| Formula | Symmetry | System | Theory | Remark | Surface energy [J/m2] |
|---|---|---|---|---|---|
| Al2Cd6Ta(001) | No. 139 | - | r²SCAN | - | 0.49 |
| Ti13Sc8C19(11-22) | No. 147 | - | r²SCAN | - | 1.89 |
| Cu4Nd3Ge4(001) | No. 71 | - | r²SCAN | - | 1.42 |
| GeSi4C5 | I-4 | (001) surface | r²SCAN | may be polar | 3.39 |
| Zr5Sc2O13(3-2-12) | No. 146 | - | r²SCAN | - | 1.06 |
| Ir2FeMg(110) | No. 225 | - | r²SCAN | - | 2.23 |
| TaHfSi(102) | No. 62 | - | r²SCAN | - | 2.63 |
| La4O4SeS2 | Amm2 | (013) surface | r²SCAN | - | 0.75 |